| formula | symmetry | method | result |
|---|---|---|---|
| orthorhombic C10H13Br2N | Fdd2 | r2SCAN + SOC | r2SCAN gap with the coupling 3.30 eV |
| orthorhombic Ce2AgS4 | Fdd2 | DFT-r2SCAN | energy of formation -1.8 eV per atom |